DFT results

## single ruthenium atom on the clean, distorted (100) face of cubic TaN, unreacted with the surface
RPBE results
remark: the same calculation in r2SCAN+rVV10 missed its lab check; rests on an intact structure that is metastable against reacting with the surface; a soft, vacancy-free slab, unlike the real crystal
binding energy against the free atom (positive if bound): 3.95 eV

## a single Ta adatom on Al(111), unreacted with the surface
r2SCAN+rVV10 results
remark: this method missed its lab check
binding energy against the free atom (positive if bound): 4.30 eV

## adsorbed Re monomer on fully H-capped Si(111) (one H per topmost Si), including any reaction with the surface
PBEsol results
remark: the same calculation in r2SCAN+rVV10 missed its lab check; it reacts with the surface, and a lower structure may well be missing
binding energy against the free atom (positive if bound): 5.92 eV

## a single Ru adatom on TiN(111), with a full layer of F in the places of the next N, including any reaction with the surface
r2SCAN+rVV10 results
remark: this method missed its lab check; it reacts with the surface, and a lower structure may well be missing; an idealized termination
binding energy against the free atom (positive if bound): 2.60 eV